InSnCl₃ (space group No. 148) / vdW-DF-cx / theoretical density: 3.74 g/cm^3 / energy above the convex hull of competing phases: 37 meV atom⁻¹
magnesium iodate (space group No. 4) / NEVPT2 / Ni²⁺ ³A_2 → ³T_2 transition energy: 1.032 eV / position of the ³A_2(³F) → ³T_1(³F) band of Ni²⁺: 1.76 eV / Ni²⁺ ³T_1(P) band position: 3.36 eV
CsTl₄Bi₂ (space group No. 65) / r2SCAN+rVV10 / E_form: -0.15 eV atom⁻¹
(001) Hf₃ZrO surface (space group No. 8) / r2SCAN / surface energy per unit area: 1.83 J/m²
CuZn₂GaTe₄ (space group No. 121) / HSE06 / net spin moment: 0.00 Bohr magnetons per atom
Ca3SiO5 (space group P63mc), neutral O vacancy, O-rich / r2SCAN / formation enthalpy: 6.24 eV
(110) Ho₃Ni₆Si₂ surface (space group No. 229) / r2SCAN / r2SCAN molecular adsorption energy of NH₃: -1.02 eV
La₂SF₄ (space group No. 164) / HSE06 / computed band-gap energy: 5.04 eV